DFT (PBE) gives neutral antisite Sb on the In sublattice (site 6 of 6) in In6P3AsSb2 (P3m1) (36-atom host supercell) a calculated gap between filled and empty levels of 0.000 eV.
DFT (PBE) gives a neutral N vacancy defect (next to 1 Si) in ZnSiN2 (P3m1) (36-atom host supercell) a calculated gap between filled and empty levels of 0.024 eV.
DFT (PBEsol) gives Hg4Se3Te (P3m1) a calculated gap between filled and empty levels of 0.000 eV.
BLYP predicts that a neutral Li interstitial in In3Ga2As5 (Cm) (30-atom cell) has a calculated gap between filled and empty levels of 0.000 eV.
DFT-LDA gives In substituting for Mo in 2H-MoSe2 (P63/mmc) (25% In) a calculated gap between filled and empty levels of 0.000 eV.
DFT (PBE) gives Pb substituting for Cu in chalcopyrite CuGaSe2 (I-42d) (under -1.6% of biaxial strain in the (001) plane, 1 in 8) a calculated gap between filled and empty levels of 0.000 eV.
rev-vdW-DF2 predicts that the neutral Mo self-interstitial in ordered W0.5Mo0.5Te2 (P-6m2) (24-atom host supercell) has a calculated gap between filled and empty levels of 0.000 eV.
DFT (PBEsol) gives a Nb substitutional on W (site 1 of 3) in ordered W0.75Mo0.25O3 (P4) (substitution level 1/6) (remark: doubtful: the moment doesn't fit the electron count, so bands are partly filled on this k-mesh) a calculated gap between filled and empty levels of 0.000 eV.
DFT (PBE) gives P substituting for Se in Pb4S3Se (R-3m) (1 in 4) a calculated gap between filled and empty levels of 0.000 eV.
PBE0@PBE gives neutral antisite Se on the S sublattice (site 1 of 2) in Cd5ZnS2Se4 (P3m1) (36-atom host supercell) (remark: doubtful) a calculated gap between filled and empty levels of 2.232 eV.
DFT (PBEsol) gives neutral antisite Sb on the P sublattice in In4PAs2Sb (Pmm2) (32-atom host supercell) a calculated gap between filled and empty levels of 0.032 eV.
HSE06 hybrid DFT gives a neutral Al vacancy defect (site 2 of 4) in ordered In0.2Al0.8Sb (Cm) (30-atom host supercell) a calculated gap between filled and empty levels of 0.000 eV.
PBE+D3(BJ) predicts that neutral antisite Se on the Te sublattice (site 1 of 2) in Cd6S3SeTe2 (P3m1) (36-atom host supercell) has a calculated gap between filled and empty levels of 0.073 eV.
HSE06 hybrid DFT predicts that As substituting for C in a sheet of C (1 in 32) has a calculated gap between filled and empty levels of 0.940 eV, a net spin moment of the cell of 1 μB and a largest spin moment on one atom of 0.119 μB.
HSE06 hybrid DFT predicts that a P substitutional on S (site 1 of 2) in SnSSe (P3m1) (substitution level 1/8) (remark: doubtful: the step to a band edge, which was taken from another method's bands, may not hold here) has a calculated gap between filled and empty levels of 0.000 eV.
r2SCAN+D3(BJ) predicts that neutral antisite Ga on the Al sublattice (next to 1 As and 3 Sb) in GaAl2As2Sb (P3m1) (24-atom host supercell) has a calculated gap between filled and empty levels of 0.190 eV.
PBE+D3 gives an As substitutional on S (site 7 of 7) in ordered SnS1.75Se0.25 (Pm) (substitution level 1/14) a calculated gap between filled and empty levels of 0.000 eV.
mBJ predicts that a neutral O vacancy defect in rhombohedral BiAlO3 (R3c) (40-atom host supercell) has a calculated gap between filled and empty levels of 1.569 eV.
HSE03 predicts that the neutral As self-interstitial in ordered GaP0.5As0.5 (P3m1) (36-atom host supercell) (remark: doubtful: the step to a band edge, which was taken from another method's bands, may not hold here) has a calculated gap between filled and empty levels of 0.117 eV.
PBE+D3(BJ) predicts that neutral antisite Cu on the Sn sublattice in kesterite Cu2ZnSnSe4 (I-4) (32-atom host supercell) has a calculated gap between filled and empty levels of 0.000 eV.
DFT (PBEsol) predicts that Ga3Al5As4Sb4 (P3m1) has a calculated gap between filled and empty levels of 0.000 eV.
TASK gives neutral antisite As on the P sublattice (site 1 of 3) in GaAl3P3As (Pmm2) (32-atom host supercell) a calculated gap between filled and empty levels of 2.341 eV.
optB86b-vdW gives an As substitutional on Se (3-fold site) in GeSb2Se2Te2 (R3m) (dopant: As, 12.5%) a calculated gap between filled and empty levels of 0.000 eV.
DFT (PBEsol) predicts that neutral antisite Al on the Sb sublattice (site 2 of 3) in Ga3AlAsSb3 (R3m) (32-atom host supercell) has a calculated gap between filled and empty levels of 0.000 eV.